- Y$_2$Zn$_2$Al$_4$SiGe [Amm2, #38]: PET-OMat-S (machine-learned potential) V/N 19 Å^3/atom